Calculated properties

formula, space group, system, theory, result
BaSnO2S, P4/mmm, at 5 GPa, DFT (PBE), density of states at the Fermi level 0.110 states/eV per atom
SnSiO4, P21, +5.4% shear strain between [100] and [010], HSE06@PBE, theoretical Eg 4.20 eV